According to DFT-PBE, monoclinic zinc tin nitride (Cm, monoclinic) has a crystallographic density Dx of 6.271 g cm⁻³ and a mean nearest-neighbor separation of 2.064 Å.
According to DFT-PBE, Ta (Im-3m) has a crystallographic density Dx of 16.42 g cm⁻³, a mean nearest-neighbor separation of 2.875 Å, an a-axis length of 3.320 Å and a ⟨dNN⟩ (Ta site, 8-fold coordination) of 2.875 Å. Measurements on it find a density of 16.67 g/cm³ (bcc, 298 K) and a = 3.303 Å (body-centered cubic, 293 K).